DFT results

compound  space group  system  method  result
intermetallic TaTi3  No. 139  in the TaAl3 lattice  DFT-r2SCAN  in-plane ρ_0 × λ (⊥ c) 7.345 10⁻¹⁶ Ω m²; ρ × λ parallel to the c axis 4.942 10⁻¹⁶ Ω m²
discandium carbide (Sc2C)  No. 166  -  DFT-r2SCAN  in-plane ρ_0 × λ (⊥ c) 20.28 10⁻¹⁶ Ω m²; ρ × λ parallel to the c axis 221.0 10⁻¹⁶ Ω m²
intermetallic Mg2ScSn  No. 123  -  DFT-r2SCAN  in-plane ρ_0 × λ (⊥ c) 16.41 10⁻¹⁶ Ω m²; ρ × λ parallel to the c axis 17.87 10⁻¹⁶ Ω m²
CuPd  P3m1  on the lattice of RhPd  DFT-PBEsol  in-plane ρ_0 × λ (⊥ c) 6.623 10⁻¹⁶ Ω m²; ρ × λ parallel to the c axis 14.41 10⁻¹⁶ Ω m²
intermetallic MgZr2Ti  No. 123  -  DFT-PBEsol  in-plane ρ_0 × λ (⊥ c) 13.00 10⁻¹⁶ Ω m²; ρ × λ parallel to the c axis 14.39 10⁻¹⁶ Ω m²; ν_VRH 0.296; aggregate compressional wave velocity V_P 5.015 km s⁻¹; transverse acoustic velocity v_T in polycrystalline form 2.701 km s⁻¹; Debye characteristic temperature from elastic data 325.9 K
intermetallic Sc2MgZn  No. 123  -  DFT-PBEsol  in-plane ρ_0 × λ (⊥ c) 19.52 10⁻¹⁶ Ω m²; ρ × λ parallel to the c axis 10.81 10⁻¹⁶ Ω m²; ν_VRH 0.272; aggregate compressional wave velocity V_P 5.350 km s⁻¹; transverse acoustic velocity v_T in polycrystalline form 2.995 km s⁻¹; Debye characteristic temperature from elastic data 363.2 K
intermetallic CdVPd2  No. 123  -  DFT-r2SCAN  in-plane ρ_0 × λ (⊥ c) 9.586 10⁻¹⁶ Ω m²; ρ × λ parallel to the c axis 10.38 10⁻¹⁶ Ω m²
CaScS2  P4/mmm  on the lattice of CaYS2  DFT-r2SCAN  in-plane ρ_0 × λ (⊥ c) 16.74 10⁻¹⁶ Ω m²; ρ × λ parallel to the c axis 18.57 10⁻¹⁶ Ω m²
intermetallic CaAg3Zn2  No. 191  -  DFT-PBEsol  in-plane ρ_0 × λ (⊥ c) 14.44 10⁻¹⁶ Ω m²; ρ × λ parallel to the c axis 8.161 10⁻¹⁶ Ω m²; ν_VRH 0.320; aggregate compressional wave velocity V_P 4.183 km s⁻¹; transverse acoustic velocity v_T in polycrystalline form 2.151 km s⁻¹; Debye characteristic temperature from elastic data 269.0 K
intermetallic AgSn  No. 141  -  DFT-r2SCAN  in-plane ρ_0 × λ (⊥ c) 12.05 10⁻¹⁶ Ω m²; ρ × λ parallel to the c axis 9.583 10⁻¹⁶ Ω m²
intermetallic TiPt3  No. 139  -  DFT-PBEsol  in-plane ρ_0 × λ (⊥ c) 18.21 10⁻¹⁶ Ω m²; ρ × λ parallel to the c axis 11.83 10⁻¹⁶ Ω m²
WS  I41md  on the lattice of NbS  DFT-r2SCAN  in-plane ρ_0 × λ (⊥ c) 7.132 10⁻¹⁶ Ω m²; ρ × λ parallel to the c axis 14.63 10⁻¹⁶ Ω m²